Relaxed structures from a DFT study of these cases:
- a 2-atom Mn cluster on α-cristobalite SiO2(101) with 4.9 F per nm²
- a single Mn adatom on α-cristobalite SiO2(101) with 4.9 F per nm²
- a 3-atom Mn cluster on α-cristobalite SiO2(101) with 4.9 F per nm²
- a 4-atom Mn cluster on α-cristobalite SiO2(101) with 4.9 F per nm²
- a 5-atom Mn cluster on α-cristobalite SiO2(101) with 4.9 F per nm²
- a 6-atom Mn cluster on α-cristobalite SiO2(101) with 4.9 F per nm²

They can include metastable forms and reference structures, such as a clean host or a free molecule. Learned potentials proposed many of the starting structures, and made any amorphous part.

A slab (F8H8Mn4O56Si32), relaxed in r2SCAN+rVV10 with the first 40 atoms held:
108
Lattice="12.8567 0 0 -2.0524 12.6918 0 0 0 26.7" pbc="T T F"
H 7.08 2.814 2
H 3.353 5.987 2
H -0.375 9.16 2
H 8.755 12.333 2
H 1.73 0.184 2.474
H 10.859 3.357 2.474
H 7.132 6.53 2.474
H 3.405 9.703 2.474
O 5.86 1.102 3.332
O 2.133 4.275 3.332
O 11.262 7.448 3.332
O 7.535 10.621 3.332
Si 6.589 2.542 3.355
Si 2.862 5.715 3.355
Si -0.866 8.888 3.355
Si 8.264 12.061 3.355
Si 2.254 0.294 3.843
O 9.267 0.518 3.774
Si 11.383 3.467 3.843
O 5.539 3.691 3.774
Si 7.656 6.64 3.843
O 1.812 6.864 3.774
Si 3.929 9.813 3.843
O 10.941 10.037 3.774
O 0 2.816 3.898
O 9.129 5.989 3.898
O 5.402 9.162 3.898
O 1.675 12.335 3.898
Si 5.232 0.017 4.345
O 2.383 1.84 4.29
Si 1.505 3.19 4.345
O 11.512 5.013 4.29
Si 10.634 6.363 4.345
O 7.785 8.186 4.29
Si 6.907 9.536 4.345
O 4.058 11.359 4.29
O 7.806 2.578 4.414
O 4.078 5.75 4.414
O 0.351 8.923 4.414
O 9.48 12.096 4.414
Si 9.101 1.72 4.843
Si 5.372 4.89 4.841
Si 1.651 8.066 4.845
Si 10.777 11.236 4.841
O 10.407 2.672 4.867
O 6.679 5.844 4.865
O 2.954 9.021 4.865
O -0.777 12.192 4.868
O 5.277 0.65 5.83
O 1.551 3.799 5.839
O 10.672 6.99 5.836
O 6.957 10.181 5.827
O 8.879 1.139 6.332
O 5.142 4.29 6.315
O 1.464 7.491 6.341
O 10.574 10.604 6.313
Si 4.744 0.485 7.348
O 9.403 5.272 7.335
Si 10.131 6.712 7.329
O 5.657 8.478 7.3
Si 6.41 9.904 7.316
O 0.246 2.206 7.446
Si 1.081 3.6 7.372
O 1.892 11.761 7.399
O 0.037 4.794 7.719
O 9.065 7.851 7.741
O 5.365 11.051 7.742
O 11.012 0.659 7.796
Si 9.53 1.283 7.803
O 3.836 1.721 7.761
O 7.253 3.791 7.815
Si 5.776 4.46 7.782
Si 2.084 7.697 7.821
Si -1.667 10.772 7.795
O 3.544 7.015 7.916
O -0.176 10.162 7.871
O 5.973 6.028 8.159
O 2.245 9.264 8.187
O -1.574 12.325 8.197
Si 12.506 0.997 8.298
O 9.647 2.829 8.26
Si 8.745 4.158 8.287
Si 5.071 7.351 8.284
Si 1.318 10.577 8.309
O 5.994 0.444 8.381
O 2.297 3.692 8.41
O 11.341 6.774 8.395
O 7.626 9.931 8.377
O 8.601 0.476 8.844
Si -0.172 5.974 8.788
Si 8.918 9.065 8.792
O 10.237 9.983 8.829
Si 5.219 12.263 8.794
O 4.844 3.786 8.905
O 1.084 6.979 8.863
Si 3.422 2.652 9.091
F 1.974 1.368 9.371
F 8.701 4.713 9.764
F 5.162 7.877 9.768
F 1.321 11.055 9.816
F 12.338 1.391 9.851
F -0.354 5.365 10.228
F 8.701 8.493 10.237
F 4.99 11.688 10.239
Mn 5.259 3.761 10.954
Mn 1.399 1.548 11.307
Mn 4.099 1.533 11.455
Mn 2.779 3.729 11.85

A slab (F8H8Mn4O56Si32, net moment 20 μB), relaxed in r2SCAN+rVV10 with the first 40 atoms held:
108
Lattice="12.8567 0 0 -2.0524 12.6918 0 0 0 26.7" pbc="T T F"
H 7.08 2.814 2
H 3.353 5.987 2
H -0.375 9.16 2
H 8.755 12.333 2
H 1.73 0.184 2.474
H 10.859 3.357 2.474
H 7.132 6.53 2.474
H 3.405 9.703 2.474
O 5.86 1.102 3.332
O 2.133 4.275 3.332
O 11.262 7.448 3.332
O 7.535 10.621 3.332
Si 6.589 2.542 3.355
Si 2.862 5.715 3.355
Si -0.866 8.888 3.355
Si 8.264 12.061 3.355
Si 2.254 0.294 3.843
O 9.267 0.518 3.774
Si 11.383 3.467 3.843
O 5.539 3.691 3.774
Si 7.656 6.64 3.843
O 1.812 6.864 3.774
Si 3.929 9.813 3.843
O 10.941 10.037 3.774
O 0 2.816 3.898
O 9.129 5.989 3.898
O 5.402 9.162 3.898
O 1.675 12.335 3.898
Si 5.232 0.017 4.345
O 2.383 1.84 4.29
Si 1.505 3.19 4.345
O 11.512 5.013 4.29
Si 10.634 6.363 4.345
O 7.785 8.186 4.29
Si 6.907 9.536 4.345
O 4.058 11.359 4.29
O 7.806 2.578 4.414
O 4.078 5.75 4.414
O 0.351 8.923 4.414
O 9.48 12.096 4.414
Si 9.103 1.718 4.846
Si 5.376 4.892 4.846
Si 1.65 8.065 4.847
Si 10.778 11.238 4.846
O 10.408 2.673 4.866
O 6.681 5.846 4.865
O 2.953 9.02 4.865
O -0.774 12.192 4.865
O 5.266 0.642 5.834
O 1.533 3.816 5.836
O 10.661 6.989 5.835
O 6.942 10.175 5.829
O 8.899 1.124 6.33
O 5.172 4.306 6.334
O 1.451 7.475 6.335
O 10.574 10.643 6.33
Si 4.699 0.36 7.317
O 0.226 2.103 7.313
Si 0.976 3.535 7.323
O 9.373 5.269 7.319
Si 10.106 6.709 7.323
O 5.648 8.43 7.262
Si 6.376 9.874 7.309
O 1.898 11.62 7.302
O 3.654 1.521 7.718
O -0.067 4.694 7.736
O 9.057 7.862 7.735
O 5.32 11.02 7.73
Si 9.5 1.267 7.824
Si 5.779 4.448 7.826
Si 2.055 7.628 7.829
Si -1.682 10.793 7.824
O 10.972 0.61 7.895
O 7.251 3.793 7.89
O 3.528 6.976 7.9
O -0.212 10.132 7.899
O 2.192 9.181 8.249
O -1.536 12.346 8.242
Si 12.481 0.99 8.309
O 9.642 2.818 8.251
Si 8.759 4.16 8.313
O 5.919 6 8.257
Si 5.042 7.346 8.291
Si 1.297 10.514 8.308
O 5.906 0.386 8.387
O 2.186 3.565 8.389
O 11.319 6.751 8.385
O 7.579 9.908 8.383
O 8.514 0.481 8.824
Si 3.494 2.716 8.793
O 4.803 3.65 8.826
Si -0.232 5.904 8.793
O 1.066 6.849 8.831
Si 8.889 9.068 8.796
O 10.186 10.019 8.829
Si 5.161 12.228 8.791
F 5.126 8.001 9.724
F 12.522 1.565 9.771
F 8.797 4.732 9.777
F 1.34 11.098 9.767
F 3.293 2.1 10.22
F -0.442 5.316 10.233
F 8.686 8.482 10.233
F 4.959 11.639 10.229
Mn 2.342 5.067 12.042
Mn 5.073 4.916 12.071
Mn 3.828 7.343 12.346
Mn 3.708 5.49 14.367

A slab (F8H8Mn4O56Si32, net moment 20 μB), relaxed in r2SCAN+rVV10 with the first 40 atoms held:
108
Lattice="12.8567 0 0 -2.0524 12.6918 0 0 0 26.7" pbc="T T F"
H 7.08 2.814 2
H 3.353 5.987 2
H -0.375 9.16 2
H 8.755 12.333 2
H 1.73 0.184 2.474
H 10.859 3.357 2.474
H 7.132 6.53 2.474
H 3.405 9.703 2.474
O 5.86 1.102 3.332
O 2.133 4.275 3.332
O 11.262 7.448 3.332
O 7.535 10.621 3.332
Si 6.589 2.542 3.355
Si 2.862 5.715 3.355
Si -0.866 8.888 3.355
Si 8.264 12.061 3.355
Si 2.254 0.294 3.843
O 9.267 0.518 3.774
Si 11.383 3.467 3.843
O 5.539 3.691 3.774
Si 7.656 6.64 3.843
O 1.812 6.864 3.774
Si 3.929 9.813 3.843
O 10.941 10.037 3.774
O 0 2.816 3.898
O 9.129 5.989 3.898
O 5.402 9.162 3.898
O 1.675 12.335 3.898
Si 5.232 0.017 4.345
O 2.383 1.84 4.29
Si 1.505 3.19 4.345
O 11.512 5.013 4.29
Si 10.634 6.363 4.345
O 7.785 8.186 4.29
Si 6.907 9.536 4.345
O 4.058 11.359 4.29
O 7.806 2.578 4.414
O 4.078 5.75 4.414
O 0.351 8.923 4.414
O 9.48 12.096 4.414
Si 9.103 1.718 4.845
Si 5.376 4.891 4.845
Si 1.65 8.065 4.846
Si 10.778 11.237 4.846
O 10.408 2.673 4.866
O 6.68 5.846 4.866
O 2.953 9.021 4.865
O -0.774 12.192 4.866
O 5.261 0.65 5.832
O 1.534 3.818 5.833
O 10.66 6.99 5.835
O 6.941 10.17 5.831
O 8.899 1.123 6.33
O 5.171 4.297 6.33
O 1.46 7.473 6.333
O 10.574 10.644 6.332
Si 4.699 0.371 7.318
O 0.236 2.102 7.315
Si 0.972 3.541 7.32
O 9.356 5.28 7.317
Si 10.101 6.714 7.322
O 5.643 8.451 7.3
Si 6.382 9.888 7.317
O 1.903 11.629 7.3
O 3.658 1.531 7.734
O -0.083 4.691 7.723
O 9.058 7.873 7.732
O 5.332 11.041 7.73
Si 9.506 1.275 7.821
Si 5.779 4.448 7.821
Si 2.058 7.627 7.829
Si -1.676 10.795 7.824
O 10.976 0.614 7.892
O 7.247 3.782 7.891
O 3.532 6.975 7.915
O -0.206 10.135 7.894
O 9.65 2.829 8.239
O 5.932 6.002 8.233
O 2.196 9.184 8.237
O -1.532 12.348 8.242
Si 12.485 0.991 8.309
Si 8.755 4.162 8.309
Si 5.048 7.342 8.305
Si 1.302 10.518 8.302
O 5.911 0.401 8.384
O 2.183 3.584 8.385
O 11.312 6.749 8.388
O 7.589 9.926 8.386
O 8.52 0.501 8.831
Si 3.491 2.737 8.796
O 4.791 3.682 8.834
Si -0.238 5.897 8.787
O 1.067 6.832 8.814
Si 8.895 9.077 8.797
O 10.196 10.022 8.835
Si 5.167 12.248 8.79
F 12.521 1.562 9.773
F 8.791 4.729 9.774
F 5.133 7.928 9.765
F 1.349 11.119 9.756
F 3.284 2.148 10.233
F -0.439 5.298 10.223
F 8.688 8.489 10.233
F 4.961 11.656 10.229
Mn 3.115 9.117 12.017
Mn 2.249 6.515 12.146
Mn 0.45 8.564 12.361
Mn 2.215 8.082 14.386

A slab (F8H8Mn4O56Si32), relaxed in r2SCAN+rVV10 with the first 40 atoms held:
108
Lattice="12.8567 0 0 -2.0524 12.6918 0 0 0 26.7" pbc="T T F"
H 7.08 2.814 2
H 3.353 5.987 2
H -0.375 9.16 2
H 8.755 12.333 2
H 1.73 0.184 2.474
H 10.859 3.357 2.474
H 7.132 6.53 2.474
H 3.405 9.703 2.474
O 5.86 1.102 3.332
O 2.133 4.275 3.332
O 11.262 7.448 3.332
O 7.535 10.621 3.332
Si 6.589 2.542 3.355
Si 2.862 5.715 3.355
Si -0.866 8.888 3.355
Si 8.264 12.061 3.355
Si 2.254 0.294 3.843
O 9.267 0.518 3.774
Si 11.383 3.467 3.843
O 5.539 3.691 3.774
Si 7.656 6.64 3.843
O 1.812 6.864 3.774
Si 3.929 9.813 3.843
O 10.941 10.037 3.774
O 0 2.816 3.898
O 9.129 5.989 3.898
O 5.402 9.162 3.898
O 1.675 12.335 3.898
Si 5.232 0.017 4.345
O 2.383 1.84 4.29
Si 1.505 3.19 4.345
O 11.512 5.013 4.29
Si 10.634 6.363 4.345
O 7.785 8.186 4.29
Si 6.907 9.536 4.345
O 4.058 11.359 4.29
O 7.806 2.578 4.414
O 4.078 5.75 4.414
O 0.351 8.923 4.414
O 9.48 12.096 4.414
Si 9.105 1.721 4.843
Si 5.371 4.888 4.847
Si 1.65 8.064 4.845
Si 10.78 11.239 4.845
O 10.407 2.676 4.866
O 6.679 5.842 4.867
O 2.954 9.02 4.865
O -0.774 12.192 4.866
O 5.277 0.662 5.816
O 1.55 3.836 5.821
O 10.666 6.979 5.839
O 6.922 10.176 5.835
O 8.92 1.129 6.332
O 5.143 4.291 6.331
O 1.459 7.475 6.334
O 10.585 10.648 6.334
Si 4.741 0.43 7.318
Si 10.158 6.691 7.342
O 5.725 8.412 7.329
Si 6.426 9.865 7.339
O 0.39 2.121 7.392
Si 1.11 3.572 7.352
O 9.433 5.25 7.368
O 1.968 11.67 7.359
O 3.738 1.602 7.723
O 11.08 0.663 7.809
Si 9.585 1.261 7.8
O 7.282 3.773 7.789
Si 5.799 4.414 7.795
O 0.023 4.701 7.768
Si 2.096 7.637 7.812
O 9.106 7.837 7.773
O -0.147 10.139 7.841
Si -1.624 10.789 7.809
O 5.349 10.962 7.841
O 3.567 6.974 7.863
O 5.951 5.963 8.245
O 2.256 9.195 8.214
O 6.027 0.448 8.305
Si 12.574 0.998 8.313
O 9.664 2.799 8.279
Si 8.763 4.128 8.307
Si 5.075 7.308 8.302
Si 1.351 10.521 8.293
O -1.474 12.333 8.253
O 2.357 3.675 8.352
O 11.389 6.752 8.38
O 7.67 9.928 8.364
O 8.673 0.387 8.8
Si -0.158 5.915 8.809
Si 8.961 9.07 8.8
O 10.274 9.996 8.833
Si 5.239 12.277 8.764
O 4.905 3.638 8.91
O 1.128 6.882 8.851
Si 3.476 2.636 9.009
F 12.531 1.503 9.804
F 8.688 4.684 9.779
F 5.104 7.868 9.774
F 1.345 11.037 9.784
F -0.377 5.355 10.257
F 8.732 8.522 10.252
F 4.935 11.832 10.274
F 6.977 2.004 10.585
Mn 5.505 3.365 10.937
Mn 3.335 1.713 11.276
Mn 5.772 0.762 11.603
Mn 4.199 3.015 13.216

A slab (F8H8Mn4O56Si32), relaxed in PBEsol with the first 40 atoms held:
108
Lattice="12.8567 0 0 -2.0524 12.6918 0 0 0 26.7" pbc="T T F"
H 7.08 2.814 2
H 3.353 5.987 2
H -0.375 9.16 2
H 8.755 12.333 2
H 1.73 0.184 2.474
H 10.859 3.357 2.474
H 7.132 6.53 2.474
H 3.405 9.703 2.474
O 5.86 1.102 3.332
O 2.133 4.275 3.332
O 11.262 7.448 3.332
O 7.535 10.621 3.332
Si 6.589 2.542 3.355
Si 2.862 5.715 3.355
Si -0.866 8.888 3.355
Si 8.264 12.061 3.355
Si 2.254 0.294 3.843
O 9.267 0.518 3.774
Si 11.383 3.467 3.843
O 5.539 3.691 3.774
Si 7.656 6.64 3.843
O 1.812 6.864 3.774
Si 3.929 9.813 3.843
O 10.941 10.037 3.774
O 0 2.816 3.898
O 9.129 5.989 3.898
O 5.402 9.162 3.898
O 1.675 12.335 3.898
Si 5.232 0.017 4.345
O 2.383 1.84 4.29
Si 1.505 3.19 4.345
O 11.512 5.013 4.29
Si 10.634 6.363 4.345
O 7.785 8.186 4.29
Si 6.907 9.536 4.345
O 4.058 11.359 4.29
O 7.806 2.578 4.414
O 4.078 5.75 4.414
O 0.351 8.923 4.414
O 9.48 12.096 4.414
Si 9.105 1.719 4.857
O 10.413 2.675 4.883
Si 5.376 4.889 4.855
O 6.686 5.846 4.882
Si 1.654 8.066 4.856
O 2.961 9.022 4.882
Si 10.78 11.235 4.854
O -0.771 12.194 4.885
O 5.273 0.644 5.843
O 10.668 6.982 5.849
O 6.956 10.174 5.839
O 1.55 3.791 5.852
O 5.145 4.297 6.342
O 10.575 10.605 6.334
O 8.888 1.142 6.356
O 1.461 7.494 6.361
O 5.656 8.481 7.348
Si 6.413 9.91 7.339
Si 4.739 0.486 7.369
Si 1.077 3.606 7.394
O 9.394 5.277 7.382
Si 10.13 6.718 7.353
O 1.883 11.761 7.432
O 0.225 2.219 7.485
O 0.034 4.815 7.729
Si 9.539 1.289 7.838
O 3.821 1.728 7.775
Si 5.777 4.466 7.821
Si 2.085 7.702 7.848
O 9.06 7.866 7.758
Si -1.664 10.778 7.824
O 5.361 11.064 7.756
O 11.019 0.648 7.85
O 7.251 3.78 7.862
O 3.543 7.001 7.944
O -0.175 10.145 7.907
O 5.986 6.034 8.212
O 2.265 9.27 8.225
O -1.552 12.332 8.232
O 9.663 2.837 8.306
Si 8.743 4.16 8.346
Si 5.067 7.354 8.338
O 5.987 0.458 8.417
Si 12.516 1.004 8.362
O 2.294 3.709 8.443
O 11.34 6.798 8.428
O 7.63 9.957 8.409
Si 1.318 10.575 8.356
Si -0.173 5.985 8.817
Si 8.918 9.075 8.825
Si 5.217 12.27 8.825
O 8.602 0.488 8.887
O 4.825 3.792 8.945
O 1.087 6.993 8.908
O 10.243 9.995 8.875
Si 3.402 2.642 9.124
F 1.942 1.385 9.405
F 8.701 4.706 9.835
F 5.137 7.872 9.834
F 12.333 1.387 9.926
F 1.321 11.044 9.873
F -0.356 5.37 10.265
F 8.694 8.499 10.277
F 4.987 11.688 10.277
Mn 5.099 3.788 10.959
Mn 1.415 1.649 11.347
Mn 4.019 1.746 11.42
Mn 2.715 3.665 11.754

A slab (F8H8Mn4O56Si32), relaxed in rev-vdW-DF2 with the first 40 atoms held:
108
Lattice="12.8567 0 0 -2.0524 12.6918 0 0 0 26.7" pbc="T T F"
H 7.08 2.814 2
H 3.353 5.987 2
H -0.375 9.16 2
H 8.755 12.333 2
H 1.73 0.184 2.474
H 10.859 3.357 2.474
H 7.132 6.53 2.474
H 3.405 9.703 2.474
O 5.86 1.102 3.332
O 2.133 4.275 3.332
O 11.262 7.448 3.332
O 7.535 10.621 3.332
Si 6.589 2.542 3.355
Si 2.862 5.715 3.355
Si -0.866 8.888 3.355
Si 8.264 12.061 3.355
Si 2.254 0.294 3.843
O 9.267 0.518 3.774
Si 11.383 3.467 3.843
O 5.539 3.691 3.774
Si 7.656 6.64 3.843
O 1.812 6.864 3.774
Si 3.929 9.813 3.843
O 10.941 10.037 3.774
O 0 2.816 3.898
O 9.129 5.989 3.898
O 5.402 9.162 3.898
O 1.675 12.335 3.898
Si 5.232 0.017 4.345
O 2.383 1.84 4.29
Si 1.505 3.19 4.345
O 11.512 5.013 4.29
Si 10.634 6.363 4.345
O 7.785 8.186 4.29
Si 6.907 9.536 4.345
O 4.058 11.359 4.29
O 7.806 2.578 4.414
O 4.078 5.75 4.414
O 0.351 8.923 4.414
O 9.48 12.096 4.414
Si 9.101 1.716 4.861
O 10.415 2.672 4.893
Si 5.374 4.886 4.86
O 6.687 5.846 4.892
Si 1.652 8.062 4.863
O 2.962 9.021 4.892
Si 10.779 11.232 4.862
O -0.769 12.192 4.895
O 5.278 0.655 5.843
O 10.673 6.997 5.848
O 6.957 10.187 5.838
O 1.553 3.803 5.852
O 5.137 4.275 6.341
O 10.568 10.59 6.34
O 8.86 1.125 6.354
O 1.452 7.474 6.364
O 9.401 5.254 7.343
Si 10.119 6.71 7.344
O 5.643 8.468 7.31
Si 6.394 9.906 7.331
Si 4.727 0.48 7.364
Si 1.07 3.592 7.392
O 1.882 11.742 7.406
O 0.243 2.184 7.459
O 0.003 4.785 7.735
O 11.013 0.606 7.802
Si 9.533 1.26 7.829
O 3.794 1.714 7.774
Si 5.784 4.444 7.817
O 9.031 7.845 7.755
Si -1.668 10.753 7.834
O 5.331 11.053 7.752
O 7.261 3.748 7.851
O 3.545 6.966 7.941
Si 2.085 7.673 7.852
O -0.176 10.117 7.911
O 6.005 6.02 8.194
O 2.272 9.246 8.226
O -1.55 12.311 8.247
Si 12.502 0.98 8.338
O 9.681 2.812 8.294
Si 8.758 4.139 8.321
Si 5.075 7.336 8.315
Si 1.324 10.558 8.345
O 5.968 0.457 8.428
O 11.324 6.788 8.434
O 7.603 9.942 8.417
O 2.279 3.705 8.456
Si -0.192 5.962 8.825
Si 8.893 9.054 8.831
Si 5.198 12.258 8.831
O 8.595 0.467 8.89
O 1.082 6.961 8.911
O 10.227 9.968 8.879
O 4.834 3.783 8.95
Si 3.405 2.643 9.127
F 1.95 1.368 9.473
F 8.724 4.708 9.808
F 5.156 7.873 9.81
F 12.286 1.398 9.888
F 1.336 11.05 9.861
F -0.378 5.342 10.277
F 8.666 8.467 10.282
F 4.966 11.666 10.284
Mn 5.142 3.837 11.008
Mn 1.398 1.605 11.435
Mn 4.043 1.735 11.444
Mn 2.698 3.711 11.774

A slab (F8H8Mn4O56Si32, net moment 20 μB), relaxed in PBEsol with the first 40 atoms held:
108
Lattice="12.8567 0 0 -2.0524 12.6918 0 0 0 26.7" pbc="T T F"
H 7.08 2.814 2
H 3.353 5.987 2
H -0.375 9.16 2
H 8.755 12.333 2
H 1.73 0.184 2.474
H 10.859 3.357 2.474
H 7.132 6.53 2.474
H 3.405 9.703 2.474
O 5.86 1.102 3.332
O 2.133 4.275 3.332
O 11.262 7.448 3.332
O 7.535 10.621 3.332
Si 6.589 2.542 3.355
Si 2.862 5.715 3.355
Si -0.866 8.888 3.355
Si 8.264 12.061 3.355
Si 2.254 0.294 3.843
O 9.267 0.518 3.774
Si 11.383 3.467 3.843
O 5.539 3.691 3.774
Si 7.656 6.64 3.843
O 1.812 6.864 3.774
Si 3.929 9.813 3.843
O 10.941 10.037 3.774
O 0 2.816 3.898
O 9.129 5.989 3.898
O 5.402 9.162 3.898
O 1.675 12.335 3.898
Si 5.232 0.017 4.345
O 2.383 1.84 4.29
Si 1.505 3.19 4.345
O 11.512 5.013 4.29
Si 10.634 6.363 4.345
O 7.785 8.186 4.29
Si 6.907 9.536 4.345
O 4.058 11.359 4.29
O 7.806 2.578 4.414
O 4.078 5.75 4.414
O 0.351 8.923 4.414
O 9.48 12.096 4.414
Si 9.107 1.718 4.858
O 10.414 2.675 4.883
Si 5.379 4.891 4.859
O 6.687 5.847 4.882
Si 1.653 8.064 4.859
O 2.96 9.022 4.882
Si 10.781 11.237 4.858
O -0.768 12.194 4.882
O 5.266 0.638 5.845
O 1.533 3.811 5.847
O 10.662 6.984 5.846
O 6.939 10.165 5.843
O 8.902 1.13 6.354
O 5.173 4.31 6.358
O 1.451 7.478 6.357
O 10.576 10.651 6.354
Si 4.706 0.376 7.343
Si 0.985 3.55 7.349
Si 10.114 6.721 7.348
O 5.642 8.444 7.328
Si 6.382 9.887 7.339
O 0.231 2.116 7.368
O 9.372 5.281 7.37
O 1.896 11.635 7.355
O 3.662 1.548 7.737
O 5.326 11.045 7.75
O -0.061 4.718 7.752
O 9.063 7.885 7.752
O 10.981 0.604 7.929
Si 9.51 1.279 7.854
O 7.257 3.783 7.923
Si 5.786 4.458 7.857
O 3.531 6.962 7.935
Si 2.061 7.637 7.857
O -0.205 10.124 7.932
Si -1.673 10.804 7.854
O 9.667 2.831 8.292
O 5.942 6.011 8.298
O 2.216 9.192 8.284
O -1.511 12.359 8.284
O 5.917 0.419 8.418
Si 12.486 0.996 8.366
O 2.201 3.604 8.418
Si 8.762 4.166 8.367
O 11.33 6.782 8.417
Si 5.041 7.348 8.356
O 7.589 9.939 8.418
Si 1.301 10.52 8.361
Si 3.502 2.736 8.829
Si -0.224 5.918 8.829
Si 8.898 9.083 8.831
Si 5.169 12.246 8.827
O 8.527 0.502 8.874
O 4.814 3.675 8.884
O 1.077 6.87 8.884
O 10.197 10.04 8.879
F 12.515 1.551 9.844
F 8.787 4.721 9.846
F 5.099 7.959 9.816
F 1.334 11.082 9.837
F 3.284 2.118 10.262
F -0.444 5.323 10.274
F 8.69 8.491 10.275
F 4.958 11.656 10.272
Mn 4.95 4.877 12.406
Mn 2.289 5.021 12.386
Mn 3.74 7.235 12.692
Mn 3.626 5.423 14.643

A slab (F8H8Mn4O56Si32, net moment 20 μB), relaxed in rev-vdW-DF2 with the first 40 atoms held:
108
Lattice="12.8567 0 0 -2.0524 12.6918 0 0 0 26.7" pbc="T T F"
H 7.08 2.814 2
H 3.353 5.987 2
H -0.375 9.16 2
H 8.755 12.333 2
H 1.73 0.184 2.474
H 10.859 3.357 2.474
H 7.132 6.53 2.474
H 3.405 9.703 2.474
O 5.86 1.102 3.332
O 2.133 4.275 3.332
O 11.262 7.448 3.332
O 7.535 10.621 3.332
Si 6.589 2.542 3.355
Si 2.862 5.715 3.355
Si -0.866 8.888 3.355
Si 8.264 12.061 3.355
Si 2.254 0.294 3.843
O 9.267 0.518 3.774
Si 11.383 3.467 3.843
O 5.539 3.691 3.774
Si 7.656 6.64 3.843
O 1.812 6.864 3.774
Si 3.929 9.813 3.843
O 10.941 10.037 3.774
O 0 2.816 3.898
O 9.129 5.989 3.898
O 5.402 9.162 3.898
O 1.675 12.335 3.898
Si 5.232 0.017 4.345
O 2.383 1.84 4.29
Si 1.505 3.19 4.345
O 11.512 5.013 4.29
Si 10.634 6.363 4.345
O 7.785 8.186 4.29
Si 6.907 9.536 4.345
O 4.058 11.359 4.29
O 7.806 2.578 4.414
O 4.078 5.75 4.414
O 0.351 8.923 4.414
O 9.48 12.096 4.414
Si 9.105 1.715 4.865
O 10.416 2.674 4.893
Si 5.377 4.888 4.865
O 6.689 5.847 4.892
Si 1.651 8.061 4.866
O 2.961 9.021 4.892
Si 10.779 11.234 4.865
O -0.767 12.193 4.892
O 5.265 0.648 5.846
O 1.533 3.823 5.847
O 10.662 6.996 5.846
O 6.942 10.18 5.841
O 8.89 1.112 6.356
O 5.162 4.29 6.359
O 1.44 7.46 6.36
O 10.566 10.63 6.356
Si 4.686 0.367 7.336
O 0.219 2.096 7.332
Si 0.963 3.542 7.341
O 9.363 5.262 7.337
Si 10.094 6.715 7.34
O 5.635 8.427 7.284
Si 6.363 9.882 7.327
O 1.889 11.613 7.324
O 3.625 1.529 7.732
O -0.098 4.703 7.746
O 9.027 7.869 7.745
O 5.291 11.031 7.741
O 10.976 0.571 7.927
Si 9.504 1.253 7.859
O 7.253 3.751 7.922
Si 5.781 4.433 7.86
O 3.529 6.93 7.931
Si 2.056 7.61 7.861
O -0.208 10.091 7.932
Si -1.678 10.778 7.859
Si 12.487 0.978 8.348
O 9.673 2.812 8.289
O 5.951 5.993 8.289
Si 5.046 7.333 8.328
O 2.223 9.17 8.284
Si 1.304 10.5 8.347
O -1.506 12.338 8.28
O 5.89 0.41 8.427
O 2.17 3.591 8.428
Si 8.764 4.149 8.351
O 11.302 6.775 8.424
O 7.561 9.93 8.424
Si 3.475 2.718 8.832
Si -0.252 5.903 8.833
Si 8.87 9.068 8.834
Si 5.143 12.23 8.83
O 8.511 0.48 8.877
O 4.795 3.653 8.881
O 1.063 6.844 8.885
O 10.181 10.015 8.881
F 12.523 1.56 9.822
F 8.796 4.731 9.826
F 5.117 7.981 9.779
F 1.343 11.088 9.819
F 3.261 2.088 10.266
F -0.474 5.296 10.278
F 8.658 8.463 10.278
F 4.932 11.623 10.274
Mn 2.393 5.07 12.235
Mn 5.107 4.95 12.284
Mn 3.844 7.343 12.553
Mn 3.728 5.499 14.55
